Calculated properties

* Mn-Fe-Ni compound Mn₅Fe₂Ni₃ in #123: AM05 electronic DOS in a window of about ±0.2 eV centered on the Fermi energy 1.021 states/eV per atom, spin polarization around the Fermi energy 17.92 %, largest atomic spin magnetic moment 3.309 μ_B